Computed values

| Formula | Symmetry | Functional | Remark | Mean electron mass [electron masses] |
|---|---|---|---|---|
| ordered AlP0.4As0.6 | #119 | r2SCAN-L | doubtful | 0.35 |